## θ-CuAl$_{2}$ with S substituted on Cu sites at the (112)[1$\bar{1}$0] symmetric tilt grain boundary, one solute atom per 0.83 nm²
r2SCAN results
remark: not checked against measurements; may depend strongly on the coverage; the fracture surfaces are metastable
free-surface segregation energy from its most stable form, off the lattice sites beside an empty Cu site, in bulk CuAl2 (negative if bound) (solute at its most stable site on either fracture surface): -3.69 eV

## S substituting for Cu at the coincidence interface of Al-terminated θ-CuAl2(001) with Ti(0001), one solute atom per 1.08 nm², matched at 3:15 surface cells, rotated by 15°, Ti strained by 0.1% and -3.6%
r2SCAN results
remark: not checked against measurements; an idealized interface, with no sites tried inside the Ti; the partner has distorted; the host has moments that may be an artifact; the interface was relaxed in a higher electronic state; the conductor would break within itself first; the fracture surfaces are metastable
free-surface segregation energy from its most stable form, off the lattice sites beside an empty Cu site, in bulk CuAl2 (negative if bound) (solute on the Ti fracture surface): -4.06 eV